According to r2SCAN+D3(BJ)-ATM, a (10-10) slab of Al₃IrMg₂ (P6₃/mmc) (t_film = 9.1 Å) has a surface energy of 1.17 J/m². According to PBEsol+D3(BJ), a (100) slab of AlSb (P4₂/mnm) (t_film = 18.7 Å) (remark: doubtful: it includes the strain energy of another functional's geometry) has a surface energy of 0.56 J/m².